Calculated properties

[HSE] AlGa₂NiRh₂Hf₃ (Cm, No. 8), neutral interstitial N atom, relative to the pure elements, supercell of 27 atoms (remark: doubtful: it includes the strain energy of another functional's geometry): defect formation energy = -0.56 eV
[PET-OMat-S (machine-learned potential)] AuRu₂Sc₃ (P4/mmm, No. 123), neutral Au-on-Ru antisite, relative to the pure elements, supercell of 24 atoms: defect formation energy = -0.50 eV
[LAK] Ag3AsO4 (P-1), neutral Ag interstitial, 32-atom cell, from the pure elements (remark: doubtful: it includes the strain energy of another functional's geometry): defect formation energy = 1.73 eV
[r2SCAN+SOC] ZnLa₄Mg₃ (P4/mmm, No. 123), neutral Zn vacancy, relative to the pure elements, supercell of 32 atoms (remark: doubtful: it includes the strain energy of another functional's geometry): defect formation energy = 1.26 eV